Crystal & Symmetry & System & Method & Remark & Result \\
\hline
HfO2 & Pca21 & La on Hf's site next to La on Hf's site, charge -1, spin 1/2, about C1 symmetry, nucleus: Hf with 7 O at 1.99 to 2.23 Å, 2.2 Å from the atom with the most spin & r2SCAN on HSE06 geometries & this charge is never the stable one; the defect's images may have set the spin's place; the electron may be partly the host's own; the isotropic part lacks core polarization & ¹⁷⁷Hf isotropic hyperfine parameter a_iso -22.5 MHz; axial part (A∥ − A_iso)/2 of the ¹⁷⁷Hf hyperfine tensor -0.69 MHz \\
amorphous In-Zn oxide (In:Zn = 1:2) & - & O atom (bonded to 1 In and 3 Zn at 1.94 to 2.35 Å), defect-free, quenched sample 5 & r2SCAN with semicore states & such values missed their lab check; a learned potential made the glass & ¹⁷O quadrupolar coupling constant C_Q -3.17 MHz \\
AlSb & - & phosphorus at the aluminum position (PAl), q = +1, 1 unpaired spin, defect density 1e20 cm⁻³, without phonon-carrier scattering & r2SCAN + T-matrix and Boltzmann transport & this method missed its lab check on dopants that give free carriers; the defect's scattering is probably a little low; leaves out scattering by the defect's spin or reorientation & average rate of phonon scattering by defects at 0.5 THz 0.18 ns⁻¹; average rate of phonon scattering by defects at 1 THz 4.6 ns⁻¹; average rate of phonon scattering by defects at 1.5 THz 75 ns⁻¹; average rate of phonon scattering by defects at 2 THz 57 ns⁻¹; average rate of phonon scattering by defects at 3 THz 35 ns⁻¹ \\
hydroxylated α-Al2O3(0001) with a bridging OH density of 15.3 nm⁻² & - & band of the O-H stretch of hydrogen-bonded OH bonded to two Al (the 2nd highest in wavenumber of 4 such; one mode per cell) at the reacting site after the step O-H* + (O)2HfCl2* → (O)3HfCl* + HCl (earlier: HfCl4 binds at O-H and loses Cl as HCl, then the grafted group loses Cl as HCl to another O-H), supercell cross-section 1.4 nm² & r2SCAN+rVV10 & the product may have lower forms & average length of the bonds undergoing the stretching vibration 0.962 Å; Cartesian interatomic force constant along the bond 47.6 eV/Å²; length of the H···O hydrogen bond 2.01 Å \\
NiSi(010) (clean surface, Pnma indexing, b = shortest axis) & - & surface Ni atom (bonded to 4 Si, and to I and Ti of the adsorbate; 0.2 Å above the adsorbate-free surface's top heavy atom) beside reacted TiI4 (split into I2Ti (on Ni and Si), I (on Si) and I (on Ni)), 0.89 nm⁻² coverage & PBEsol ΔSCF on r2SCAN+rVV10 geometries & its lab check passed, but had no case like this; the thin slab distorts; the surface is metastable, as it has a lower form; other products may be lower & Ni 2p3/2 chemical shift referenced to the substrate's own Ni 2p3/2 line -0.69 eV \\
bare GaAs(110) slab & - & etch step (*AsH)(*Br)2GaBr → the surface without it + GaBr3(g) (GaBr3 leaving; once the site has reacted with 3 HBr), supercell cross-section 1.35 nm² & HSE06-D3(BJ)//r2SCAN+rVV10 & not checked against measurements; no saddle was found & activation energy E_a 1.72 eV \\
Ru2Al3 & I4/mmm & Fe migration by the vacancy mechanism, on Ru's site, paired with a vacancy of Ru & r2SCAN & - & μ(Fe) at the transition state 2.00 Bohr magnetons; relaxation volume at the saddle point 2.5 Å³; closest Fe-Al contact in the saddle-point configuration 2.49 Å; closest Fe-Ru contact in the saddle-point configuration 2.92 Å \\
In-Zn-O in the amorphous phase (In:Zn at. ratio 1:5) & - & O atom (bonded to 4 Zn; 2.53 Å from the defect) at interstitial H (charge -1; as H on metal; nearest metals Zn at 1.6 Å, Zn at 1.6 Å, Zn at 2.6 Å, Zn at 2.7 Å and Zn at 2.9 Å) & r2SCAN & such values missed their lab check; a learned potential made the glass; the structure isn't a minimum in HSE06; usually not the lowest form at this charge; includes a lasting rearrangement of the glass & ¹⁷O quadrupolar coupling constant C_Q 2.63 MHz; asymmetry parameter of the nuclear quadrupole interaction 0.31 \\
amorphous In-Ga-Zn oxide (In:Ga:Zn = 10:1:1) & - & O atom (bonded to 3 In; 3.97 Å from the defect) at interstitial H (charge -1; as a hydroxyl; nearest metals In at 2.6 Å, In at 2.6 Å, In at 2.7 Å, In at 2.8 Å and In at 3.1 Å) & LAK on r2SCAN geometries & such values missed their lab check; a learned potential made the glass; it may ionize in a larger cell; metals trap two of the electrons, and in HSE06 such forms are almost never as stable as charge +1 & ¹⁷O quadrupolar coupling constant C_Q 4.81 MHz \\
W & Im-3m & ordered alloy with lithium at a site fraction x = 1/16 on the tungsten sublattice, W15Li (Pm-3m), neutral cell, [100] uniaxial tension with lateral and shear stresses relaxed & PBEsol & - & Cauchy stress at 15% tensile strain 26.3 GPa; Cauchy stress at 16.2% tensile strain 25.8 GPa; Cauchy stress at 17.5% tensile strain 24.6 GPa \\
TS3 for Ge–O bond cleavage in Ge(OH)F2-OGe(OH)3 (GeO2 cluster model) by aqueous HF2⁻ & - & 3 further explicit waters, etchant at 1 mol/L, associative path; at this point: Ge-O breaks & ωB97M-V/SMD//B3LYP-D4 & - & Wiberg bond index (WBI) for the Ge-O bond to the departing group 0.67; net atomic charge of the germanium centre from intrinsic atomic orbitals 1.84 e; IAO charge on the leaving O -0.92 e \\
the reaction RhCl(PF3)2* → Rh(PF3)2* + Cl* on Rh(111) precovered with 23.5 B per nm² & - & 1.57 nm² cell & harmonic transition-state theory on rev-vdW-DF2 & this method missed its lab check on clean surfaces' barriers; the layer has a lower arrangement that the search missed; the surface itself rearranges; the search may have missed a lower arrangement of the layer; no saddle, and the path may rise further; may be too fast, as any rise to the separated fragments isn't counted & base-10 logarithm of the reactive sticking coefficient at 300 °C 0.0 \\
gaseous P(NEt2)2(OH) & - & name: bis(diethylamino)(hydroxy)phosphine & ωB97M-V//ωB97X-D3(BJ) & not checked against measurements & vertical IE 7.34 eV; ionization energy (adiabatic) 7.04 eV \\
bare GaN(10-10) & - & surface Ga atom (bonded to 3 N, and to N of the adsorbate; 0.1 Å below the adsorbate-free surface's top heavy atom) beside reacted NF3 (split into N2 (with N from the slab, on Ga) and 3 × F (on Ga)), coverage 1.01 per nm² & HSE06 ΔSCF on r2SCAN+rVV10 geometries & its lab check passed, but had no case like this; other products may be lower & Ga 2p3/2 chemical shift referenced to the substrate's own Ga 2p3/2 line 1.26 eV \\
Si-terminated CoSi2(111)/Ta-terminated TaN(0001) (WC type) coincidence interface with Mn on the Co site & - & areal solute density 1/0.86 nm⁻², commensurate 7:12 surface cells, θ = 10.9°, ε(TaN) = -2.2%, -2.2% & r2SCAN & this method missed its lab check; an idealized interface, with no sites tried inside the TaN; the conductor would break within itself first & Rice-Wang change in work of separation per solute atom, solute on the CoSi2 fracture surface (negative if embrittling) 0.29 eV; areal change in work of separation caused by the solute (negative if embrittling), solute on the CoSi2 fracture surface 0.05 J m-2 \\
gas-phase oxidative addition Rh(C2H4)Cp + H2S → RhH(C2H4)Cp(SH) & - & - & ωB97X-D3(BJ) & - & Hirshfeld charge at the Rh center of the product 0.35 e \\
beta-Si3N4 & P63/m & C on Si's site, net spin 1 μB at charge -3 and 0 μB at charge -4 & HSE06 & one charge is never the lowest (negative U); it has rearranged away from the named sites; the same atoms are lower as another defect; an unsure charge correction; such values missed their lab check & emission linewidth at 0 K for hole capture by the -4 charge state 0.63 eV \\
Al3GaP4 & P-43m & tantalum at the aluminum position (TaAl), alloy with an ordered atomic arrangement & r2SCAN with HSE06 band edges & - & ZPL energy for hole capture by the 0 charge state 1.31 eV; lattice reorganization energy λ (h⁺ capture, initial q = 0) 0.15 eV; mean energy of the phonons coupled to hole capture by a centre of charge 0 45 meV; lower limit of the Huang-Rhys parameter for hole capture at q = 0 3.3; classical energy barrier for hole capture by multiphonon emission at charge 0 2.20 eV; emission linewidth at 300 K for hole capture by the 0 charge state 0.23 eV \\
monoclinic Ga2O3 & - & zirconium–hydrogen complex (Zr_Ga–H_i), ground-state structure at each charge state q & HSE06 & not checked against measurements & lowest eigenvalue of the elastic dipole tensor in charge state 0 (positive for lattice expansion) 10.5 eV; intermediate principal elastic dipole component, charge 0 (sign convention: positive = expansive) 14.5 eV; largest eigenvalue of the defect force-dipole tensor at charge 0 (positive when the defect expands the lattice) 15.7 eV \\
2H-MoTe2 & - & interstitial potassium atom (K_i), using elemental reference phases for the atomic chemical potentials & HSE06 & a lower state may be missing; not checked against measurements & formation energy with the Fermi level at midgap 1.08 eV; equilibrium charge state for a mid-gap Fermi level 1 e; charge-state +1 formation energy (E_F at the VB maximum) 0.48 eV; charge-state 0 formation energy (E_F at the VB maximum) 1.55 eV \\
rhombohedral YOF & - & interstitial chromium atom (Cr_i), using elemental reference phases for the atomic chemical potentials & HSE06 & a lower state may be missing; a hybrid suits this metal reservoir poorly; not checked against measurements & charge-state 0 formation energy (E_F at the VB maximum) 6.38 eV; charge-state -1 formation energy (E_F at the VB maximum) 12.63 eV; charge-state -2 formation energy (E_F at the VB maximum) 18.92 eV \\
migration of the complex of substitutional Co and a vacancy on Al sites along the Σ3 (111) symmetric tilt grain boundary about [1-10] in CsCl-structured IrAl & - & - & r2SCAN & not checked against measurements; the defect probably lies lower away from the boundary; its electronic state is unsure & defect segregation energy, E_seg, from the IrAl bulk to the boundary (negative for attraction) 2.28 eV \\
hydrogen interstitial (H_i) in amorphous In-Sb oxide with In:Sb = 5:1 & - & - & r2SCAN & a learned potential made the glass; not checked against measurements; the RPA puts such levels lower in energy & standard deviation across defect sites of the +1/-1 thermodynamic transition level (non-hydride configurations excluded at charge -1) 0.11 eV \\
gaseous AlH2I & - & name: dihydridoiodoaluminium & binary-encounter-Bethe (BEB) theory on G0W0 levels//ωB97X-D3(BJ) & this method missed its lab check & maximum total EI cross section 9.69 Å² \\
AlN(11-20) slab, otherwise clean & - & reaction NH3(g) + C2H5* → NH2* + C2H6(g) (exchange with a surface group; the molecule's H atom bonds to the surface group's C atom, and the rest of the molecule stays on the surface) at a surface Al atom, H on an adjacent N atom, 1.07 nm² surface cell & transition-state theory on RPBE//r2SCAN+rVV10 & not checked against measurements & log10 reaction rate (s⁻¹ per free site, from the gas, 1 Torr, 1100 °C) 2.2; log10 reaction rate (s⁻¹ per free site, from the gas, 1 Torr, 1350 °C) 2.4; log10 reaction rate (s⁻¹ per free site, from the gas, 1 Torr, 1600 °C) 2.5; log10 of the rate constant (s⁻¹) for reaction from the adsorbed state at 1100 °C 8.9; log10 of the rate constant (s⁻¹) for reaction from the adsorbed state at 1350 °C 9.6; log10 of the rate constant (s⁻¹) for reaction from the adsorbed state at 1600 °C 10.1 \\
orthorhombic Sb2Se3 & - & strontium at the antimony position (SrSb), Wyckoff position 4c, coordinated by 6 Se at an average distance of 2.95 Å & DD-RSH-CAM & this method missed its lab check & (+1/-1) charge transition level above the VBM 0.33 eV; (+1/-1) charge transition level below the CBM 1.04 eV \\
amorphous In-Ga-Zn oxide (In:Ga:Zn = 2:1:2) & - & O atom (bonded to 1 In, 1 Ga and 1 Zn at 1.80 to 2.05 Å), defect-free, quenched sample 7 & LAK on r2SCAN geometries & such values missed their lab check; a learned potential made the glass & ¹⁷O quadrupolar coupling constant C_Q 4.54 MHz \\
amorphous In-Ga oxide (In:Ga = 1:5) & - & Ga atom (bonded to 5 O; 2.92 Å from the defect) at interstitial H (charge -1; as H on metal; nearest metals Ga at 1.6 Å, Ga at 2.3 Å, Ga at 2.4 Å, Ga at 2.9 Å and In at 3.2 Å) & HSE06 on r2SCAN geometries & such values missed their lab check; a learned potential made the glass; usually not the lowest form at this charge & ⁷¹Ga quadrupolar coupling constant C_Q 16.4 MHz \\
Al7ScN8 & Cm & lead at the aluminum position (PbAl), ordered compound, not a random alloy, Wyckoff site 2a, 4 × N at d_avg = 1.91 Å & DD-RSH-CAM & spin-orbit coupling matters here, and is left out; this method missed its lab check & (+1/0) charge transition level above the VBM 3.72 eV; (+1/0) charge transition level below the CBM 2.28 eV; (0/-1) charge transition level above the VBM 3.97 eV; (0/-1) charge transition level below the CBM 2.03 eV \\
gas-phase ion-pair formation e⁻ + TiCl3(dmp) → TiCl3⁻ + dmp⁺ (rearranged) + e⁻ & - & dmp: 3-dimethylaminopropyl & ωB97M-V//ωB97X-D3(BJ) & not checked against measurements & thermochemical threshold at 0 K 5.40 eV \\
the aqueous cleavage of the Ti-N bond of TiF3-NHTi(OH)3 (a cluster model of the oxidised surface of a nitride of Ti) by F⁻ & - & 3 further explicit waters, etchant at 1 mol/L, a path on which the metal first binds the new group & LC-ωPBE-D3(BJ)/SMD//B3LYP-D4 & this method missed its lab check; the change with temperature is unreliable; the metal has fewer neighbors than in many solids, so may react far more easily than its film; the metal may hold too few waters; ωB97M-V's barriers on metals are below measured ones; forms with a further bridge, which can be much lower, were left out & log10 k (Eyring, per bond, k in s⁻¹, 80 °C, 1 M etchant) 7.5 \\
In on the Si site near the interface of Si4O5N2 on Si(001) & - & depth in Si = 3.4 Å, relative to interface 1 & r2SCAN & one site in one model; shallow levels aren't counted & single stable charge state over the full range of E_F in the Si gap -1 e \\